Calculated properties

Within r2SCAN, wurtzite gallium(III) arsenide (remark: doubtful: it includes the strain energy of another functional's geometry) is found to have a relative energy E_rel vs. the NiAs-type polymorph of -428.4 meV atom⁻¹.